DFT results

Al8V7O25(BO3) in P1 | HSE06 | volume: 11.4 Å³/atom